{"formula": "CrThS3", "sg": "P21/m", "case": "ion: Li, by: interstitial", "xc": "the learned potential PET-OMat (on structures that it relaxed and DFT didn't)", "ML-potential diffusion barrier for interstitial Li [eV]": 0.77, "ML-potential 3D percolation barrier for interstitial Li migration [eV]": 2.54}